Simulation summary

elementary step AlH(CH₃)I* → AlH(CH₃)* + I* on the Al/Cu-terminated η2-CuAl(001) surface, with cell axes ordered b < c < a / harmonic transition-state theory on RPBE//rev-vdW-DF2 / log10 of the rate constant of the forward reaction in s⁻¹ at 200 °C: 10.5 / log10 of the rate constant of the forward reaction in s⁻¹ at 300 °C: 11.0 / log10 of the rate constant of the forward reaction in s⁻¹ at 400 °C: 11.3 / log10 of the reverse rate constant in s⁻¹ at 300 °C, per site at unit coverages: 9.3 / log10 of the reaction probability per gas-surface collision at 300 °C: 0.0
B at the Σ5 (210)[001] symmetric tilt grain boundary in fcc Au, one solute atom per 0.76 nm² / RPBE (remark: only its sign in r2SCAN was checked against measurements) / Rice-Wang ΔW_sep per solute, most favorable free-surface site on either side of the fracture (< 0 embrittling): -0.12 eV
bond scission step MoN(PF₃)₃* → Mo(PF₃)₃* + N* on the Mo/N-terminated (001) facet of β-Mo₂N / harmonic transition-state theory on RPBE//rev-vdW-DF2 / log10 of the reverse rate constant in s⁻¹ at 300 °C, per site at unit coverages: 7.2
the aqueous cleavage of the Si-Sb bond of Si(OH)3-SbH2 (a cluster model of antimony-doped silicon) by OH⁻, 3 further explicit waters, etchant at 1 mol/L, associative path / ωB97M-V/C-PCM//B3LYP-D4 (remark: this method missed its lab check; the change with temperature is unreliable) / log10 of the Eyring rate constant per bond (s⁻¹) at 80 °C and 1 M etchant: 4.7
aqueous reaction in which F⁻ breaks the Ge-Ge bond of the Ge model cluster Ge(GeH₃)(OH)₂-GeH₃, 6 additional explicit H₂O, etchant at 1 mol L⁻¹, associative reaction path / r²SCAN-D4/SMD//B3LYP-D4 (remark: this method missed its lab check; the change with temperature is unreliable; ωB97M-V's barriers for Ge and SiGe are far above those from measured etch rates) / log10 of the Eyring rate constant per bond (s⁻¹) at 80 °C and 1 M etchant: -3.5
Si(100)-(2×1), with one NH2 and one H on each dimer, and every NH2 on the same side of the row, Si atom (bonded to 3 Cl and Si) of intact adsorbed Si2Cl6, coverage 0.85 per nm² / r²SCAN on r²SCAN+rVV10 geometries / Bader charge on Si in the ground state: 1.99 e / final-state partial charge on Si from Bader analysis, including the charge of the core hole: 1.38 e / increase in the adsorbate's Bader electron population with the core hole (an overestimate of the charge transfer): 0.10
Ga on Hf's site near the interface of amorphous HfO2 on amorphous InGa3Zn2O8, 1.7 Å into the amorphous HfO2 from interface 1, at a site bonded to 5 O / HSE06 hybrid DFT (remark: one site in one model; this method missed its lab check) / 17O isotropic hyperfine interaction at the main spin-bearing atom, charge state 0: -47.1 MHz
rhodium metal (space group Fm3̄m), molybdenum impurity atom on the (111) facet, unreconstructed stepped (332) surface, 12.3 Å wide terraces, close-packed B steps with triangular microfacets, decorated with one Mo adatom every 8.0 Å along the edge / DFT (PBEsol) (remark: converged only to about 0.04 eV) / change in work function (Φ − Φ_clean): -0.15 eV
amorphous In-Ga-Zn oxide (In:Ga:Zn = 2:1:1), O atom (bonded to 2 In and 2 Zn; 3.71 Å from the defect) at two interstitial H from a split H2 (charge 0; as one H on metal and a hydroxyl; the metals nearest to either H are In at 1.7 Å, Zn at 2.5 Å, Ga at 2.6 Å, In at 2.6 Å and Ga at 3.0 Å) / LAK on r²SCAN geometries (remark: such values missed their lab check; a learned potential made the glass; the structure isn't a minimum in HSE06; the sign means little, as η is near 1) / C_Q (e²qQ/h) of ¹⁷O: -3.27 MHz
Ru2Al3 (space group I4/mmm), Ar migration by the interstitial mechanism, at the highest saddle for diffusion within the (001) plane, Ar next to 2 Ru and 3 Al / r2SCAN meta-GGA / lower Ar vibrational frequency ħω normal to the jump path in a rigid host lattice: 34 meV / higher vibrational energy ħω of Ar perpendicular to the migration path (host atoms fixed): 58 meV
beta-silicon nitride, magnesium–titanium complex (MgSi–TiSi), spin magnetic moments of 0 and 1 μB in charge states -2 and -3, respectively / HSE06 hybrid DFT (remark: the pair isn't bound at some charges; such values missed their lab check) / emission FWHM at 0 K for hole capture in charge state -3: 0.58 eV
trimolybdenum silicide (space group Pm3̄n), interstitial tin diffusion / PBEsol on r²SCAN geometries (remark: not checked against measurements) / Em (3D): 3.24 eV / transition-state solution energy of Sn, highest saddle, vs. elemental bulk Sn: 10.72 eV / ΔE (true interstitial − most stable form, on a host atom's site): 1.98 eV / diffusion barrier between interstitial sites, excluding paths that rest on a host atom's site: 1.27 eV
bare Cu2O(111), reaction TiCl4 → TiCl3* + Cl* (dissociative adsorption), 1.24 nm² cell / r²SCAN+rVV10 / calculated thin-slab band gap including surface states before the reaction: 0.88 eV
polar Pca2₁ HfO₂ containing Nd on 6.25% of cation sites together with compensating O-site vacancies on 1.56% of O sites, uniform switching with polar-spacer interchange, (111) film, ε_biax = +2%, one quasirandom Hf₃₀Nd₂O₆₃ cell / DFT (PBEsol) (remark: not checked against measurements) / E_reversed − E_initial (dopants fixed in place): 11.8 meV per formula unit / spontaneous polarisation along c, taken as half the switched charge: 40.2 μC/cm²
the gas-phase dissociative electron attachment e⁻ + Zr(GeH3)(NMe2)3 → Zr(NMe2)3⁻ + GeH3 / PBE0-D3(BJ)//ωB97X-D3(BJ) (remark: not checked against measurements) / thermochemical threshold at 0 K: 2.81 eV
hydroxylated α-Al₂O₃(0001) surface with 15.3 bridging OH groups per nm², C atom (bonded to 3 H and O; one of 3 alike) of intact adsorbed Al(OMe)3, adsorbed at a surface density of 0.73 × 10¹⁴ per cm² / PBEsol ΔSCF on r²SCAN+rVV10 geometries (remark: not checked against measurements) / core-level C 1s binding-energy shift (relative to C bonded to 3 H and O in gaseous Al(OMe)3): -1.19 eV